HSE06 gives K2MoF5 (space group P4/mmm, no. 123) (remark: not the ground state; doubtful: two programs disagree under PBEsol) a computed E_gap of 3.48 eV. HSE06 gives MgYAlSi2 (space group P3m1, no. 156) a computed E_gap of 0.00 eV. r2SCAN gives RuRh2Ga3 (space group P4/mmm) a density of states within about 0.4 eV of the Fermi energy of 0.294 states/eV per atom. HISS gives Sc2SnSe4 (space group C2/m, no. 12) a computed E_gap of 0.86 eV.